Calculated properties

With harmonic transition-state theory on r2SCAN+rVV10//rev-vdW-DF2, we obtain for the reaction Ta((CH3)3CN)(N(CH3)2)(NH2)* → Ta((CH3)3CN)(HN(CH3)2)(NH)* on N-terminated ε-TaN(10-11) (remark: the same calculation in rev-vdW-DF2 missed its lab check on barriers) a log10(kf/s⁻¹) at 200 °C of -3.2, a log10(kf/s⁻¹) at 300 °C of -0.4, a log10(kf/s⁻¹) at 400 °C of 1.6 and a log₁₀ of the backward rate constant kb (s⁻¹) at 300 °C of 0.8.
With r2SCAN, we obtain for vacancy-assisted Si migration in trigonal intermetallic Ni₂Al₃ (space group P-3m1) (Ni-substitutional, in a pair with V_Ni, rich limits at Δμi = 0 or zero vacancy formation energy, whichever is reached first, without other compounds) (remark: this method missed its lab check; the whole cell distorts, so it may depend on the cell's size; an upper bound; diffusion in real samples may be far faster) an activation energy for diffusion including vacancy formation in the nickel-rich limit of 4.88 eV and an activation energy for diffusion including vacancy formation in the aluminum-rich limit of 3.29 eV.
Calculations on Mg substituting for Co at the Σ11 (113)[1-10] symmetric tilt grain boundary in fluorite CoSi2 (one solute atom per 0.94 nm²) with PBEsol (remark: not checked against measurements) yield a segregation energy from its most stable form, off the lattice sites beside an empty Co site, in bulk CoSi2 (negative if bound) (most stable site) of -2.34 eV.
Calculations on the band of the symmetric C-H stretch of CH3 bonded to Si (3 modes per cell) at the reacting site after the step SiMe3(NMe2) → SiMe3* + NMe2* on p(2×2)-O on Ru(0001) at a quarter monolayer in hcp hollows (cell area 1.0 nm²) with PBEsol (remark: the product may have lower forms) yield an average interatomic distance in the bonds that stretch of 1.104 Å.
With LDA on r2SCAN+rVV10 geometries, we obtain for Ba in place of Al at the 180° domain wall on (11-20) in wurtzite AlN (the armchair inversion boundary, charge -1, one defect per 107 Å² of wall, wall moving held flat) (remark: not checked against measurements) a domain-wall motion barrier without the defect, for the same wall area of 1.946 eV.
With r2SCAN+rVV10 on rev-vdW-DF2 geometries, we obtain for an ordered monolayer of the phosphonic acid C10H6F17O3P (R-PO(OH)2 → RPO3H* + H*, R = 1H,1H,2H,2H-perfluorodecyl, H* on a surface anion) on unmodified ZrO₂(001) in the monoclinic phase (1-molecule cell, 1.86 molecules/nm²) (remark: not checked against measurements; the surface may rebuild to a lower form; protons moved, so the layer isn't quite the equation's product; includes a rearrangement of the surface; the reference surface relaxed to a lower form) a SAM formation energy per molecule vs the unfunctionalized surface and gas-phase precursor (negative if exothermic) of -5.19 eV.
Calculations on the etch step (*Si)(*SiH)Si(OH)2 + H2O(g) → (*SiH)Si(OH)3 + *SiH (H2O breaking the Si-Si back bond; once the site has reacted with 1 H2O) on Si(110) surface with each topmost Si atom bonded to one H atom (1.25 nm² surface cell) with HSE06-D3(BJ)//r2SCAN+rVV10 with a CCSD(T) cluster correction (remark: not checked against measurements) yield an E_ads of the reactant (negative if bound) of -0.45 eV and an energy of reaction (infinitely separated reactants to product) of -1.53 eV.
Calculations on a missing Hf atom (VHf) in ordered Hf₀.₅Zr₀.₅O₂ (space group Pc) (spin-polarized, total moment 0 μB at charge state 0 and 1 μB at charge state -1) with HISS (remark: the same atoms are lower as another defect) yield a total mass-weighted distortion ΔQ (0/-1) of 6.02 amu^½ Å and a ΔR_max between charge states 0 and -1 of 1.02 Å.
With HSE06 ΔSCF on r2SCAN geometries, we obtain for an O atom (neighbours Ga at 1.84 Å (which has 4 O), Zn at 1.89 Å (4 O), In at 2.12 Å (5 O); 2.64 Å from the defect) at interstitial H (charge -1; as H on metal; nearest metals Zn at 1.7 Å, In at 2.0 Å, In at 2.8 Å, Zn at 3.1 Å and Ga at 3.4 Å) in amorphous In-Ga-Zn oxide (In:Ga:Zn = 1:1:2) (remark: not checked against measurements; a learned potential made the glass; usually not the lowest form at this charge; without the cell's charged background, about 0.2 eV higher per unit of positive charge) an O 1s core-level binding energy shift relative to the O average in the defect-free film of -0.42 eV.
Calculations on an extra Ru atom in amorphous SnO2 (charge +4, mean over cells) with PBEsol on r2SCAN geometries (remark: not checked against measurements; a learned potential made the glass; charge or spin leaves the guest in some cells; an electronic state is unsure; a saddle is unconfirmed; a lower path may be missing) yield a migration barrier over 10 Å from the lowest-energy site of 7.77 eV.
With r2SCAN+rVV10, we obtain for fluorinated anatase TiO2(101), with 5.2 terminal F and 5.2 bridging F per nm², after replacing 2.6 O per nm² by 2 F each (1.16 nm² cell) (remark: a rebuilt layer, which a real surface needn't reach) a Bader charge before modification (mean), lifted surface Ti bonded to 3 added F of 2.38 e, a mean Bader charge after the modification, lifted surface Ti bonded to 3 F of the added atoms of 2.48 e, a mean length of the intact back bonds to F before the modification (lifted surface Ti bonded to 3 F of the added atoms) of 1.977 Å and a mean length of the intact back bonds to F after the modification (lifted surface Ti bonded to 3 F of the added atoms) of 2.170 Å.
Calculations on a bilayer of MoSiGeN4 (N-Si-N-Mo-N-Ge-N from the bottom) on WSi2N4 with its upper layer shifted 1/6 of the cell's long diagonal from AbBcBbA AcCbCcA stacking (sites lettered from the bottom, anions in capitals, strained to a common lattice, AbBcBbA BaAcAaB is at 1/3) with r2SCAN+rVV10 (remark: not checked against measurements) yield an energy relative to AbBcBbA BaAcAaB stacking of 56.58 meV per unit cell, an interlayer spacing d (between the facing atomic planes) of 3.225 Å and a potential step (top vacuum minus bottom vacuum) of -578.1 mV.
With optB88-vdW//rev-vdW-DF2, we obtain for the reaction MoH2Cp2* → MoH2(Cp)* + (Cp)* on Mo(110) precovered with 1.7 (Cp) per nm² (surface cell area 1.75 nm²) (remark: the same calculation in rev-vdW-DF2 missed its lab check on clean surfaces' barriers) a saddle-point energy with respect to the gaseous reactant of -3.73 eV.
With PBEsol on HSE06 geometries, we obtain for the N–Zr complex (NO–ZrSi) in α-quartz SiO₂ (charge +2, spin 1/2, about C1 symmetry, nucleus: Zr with 6 O at 1.87 to 2.89 Å and 1 N at 2.17 Å, part of the defect, 2.17 Å from the atom with the most spin) (remark: the isotropic part lacks core polarization) a ⁹¹Zr dipolar hyperfine term T (A∥ = a_iso + 2T) of -2.13 MHz.
Calculations on ZnSe (F-43m) with I on 3.12% of the Se sites (6.9×10²⁰ cm⁻³) (periodic array of neutral dopants, at the undoped r2SCAN lattice, no spin-orbit coupling) with TASK on r2SCAN geometries (remark: the same calculation in HSE06 missed its lab check; the sampled k-points may miss some valleys) yield an optical band gap widening (undoped host, same electron concentration, jellium background) of 1.122 eV, a m*e,opt of the undoped host at matched carrier density with jellium compensation of 0.409 m_0 and a bare plasma energy of the jellium-doped host at the same electron density of 1.52 eV.
Calculations on the reaction HCOOH* → COOH* + H* on Ir(211) precovered with 9.1 CO per nm² (1.09 nm² cell) with rev-vdW-DF2 (remark: this method missed its lab check on clean surfaces' barriers; the clean surface's value is doubtful) yield a TS energy shift, covered minus clean surface, gas-referenced of 1.14 eV.
Calculations on fluorine substituting for oxygen in amorphous indium gallium zinc oxide (In:Ga:Zn = 4:2:3) (nearest neighbors of the original O atom: Ga (1.82 Å), Zn (1.97 Å), Zn (2.02 Å), In (2.26 Å)) with r2SCAN (remark: a learned potential made the glass; not checked against measurements; one site in one model) yield a Fermi level, counted upwards from the conduction band minimum, at which the ion takes two electrons and parts into a neutral O vacancy and a distant ion (charge +1) of 0.68 eV.
Calculations on the oxidation of the Si–Si bond in the silicon cluster model SiHF₂-SiH₃ by ClO⁻ in aqueous solution (3 additional explicit water molecules, 1 M etchant, stepwise oxidation, alternative to the lowest pathway found) with PBE0-D3(BJ)/SMD//B3LYP-D4 (remark: this method missed its lab check; rough, as a constrained structure stands in for a saddle; only the oxidant's O transfer was searched, and its Cl transfer may be much faster) yield an activation free energy at 25 °C (largest rise from the reactants or any earlier minimum) of 49.1 kJ mol⁻¹.
Calculations on S on O's site in α-Al2O3 (space group R-3c) (charge 0, C2 symmetry, atom: the defect's S, with 4 Al as neighbours) with HSE06 at r2SCAN's lattice yield an Einstein frequency along the stiffest axis (all other atoms fixed) of 584 cm⁻¹.
Calculations on a-Ga₂O₃ with interstitial F (site where it relaxes to a fluoride ion in charge state -1, F coordinated to two Ga atoms at 1.89 and 1.97 Å, EF at the CBM, relative to ½F₂) with HSE06 (remark: a learned potential made the glass; not checked against measurements; one site in one model) yield a defect formation energy E^f[X^q] for q = -1 of -4.00 eV.
With r2SCAN, we obtain for the N–Sr complex (NO–SrHf) in m-HfO₂ (+3 charge state, on the oxygen site with 3 hafnium neighbors between 2.04 and 2.14 Å) an O Bader charge (one atom, 3.2 Å from the defect center) of -1.32 e, an O Bader charge (one atom, 3.3 Å from the defect center) of -1.36 e, an O Bader charge (one atom, 3.6 Å from the defect center) of -1.32 e, a Hf Bader charge (one atom, 3.6 Å from the defect center) of 2.59 e, a Hf Bader charge (one atom, 3.7 Å from the defect center) of 2.64 e and an O Bader charge averaged over 2 atoms located 4.2 Å from the center of the defect of -1.27 e.
With PBE0-D3(BJ)//ωB97X-D3(BJ), we obtain for the ligand exchange Zr(N(CH₃)₂)4 + AlH₃ → ZrH(N(CH₃)₂)3 + AlH₂(N(CH₃)₂) in the gas phase (remark: not checked against measurements) a molar reaction enthalpy ΔrH at T = 298 K of -3.0 kJ mol⁻¹.
With rev-vdW-DF2 on r2SCAN+rVV10 geometries, we obtain for the reaction Si-O + HCl → Si-Cl + H-O of one molecule with one Si-O bond in amorphous HfSiO4 (lowest found in a search over such bonds) (remark: barely checked against measurements; a learned potential made the glass; probably about 0.2 eV too low, to judge by coupled cluster on molecules; the search is unsure in glasses with a metal; the molecule may have easier ways to react; may be too high, as the bonds picked for it gave no value; the attacked bond doesn't fully break) a transition-state energy relative to the gas-phase molecule and pristine glass of 1.83 eV.
With rev-vdW-DF2, we obtain for Zn-doped ferromagnetic Ni(100) (one Ni site substituted, 5.2 Å below the surface) a Zn z-coordinate relative to the top atoms of the clean slab (positive towards vacuum) of -5.17 Å, an off-center displacement of Zn of 0.02 Å, a nearest-neighbor Zn–Ni distance of 2.48 Å, a Zn Bader charge of 0.28 e, a magnetic moment change of the slab of -1.6 μB and a maximal displacement magnitude among host atoms of 0.05 Å.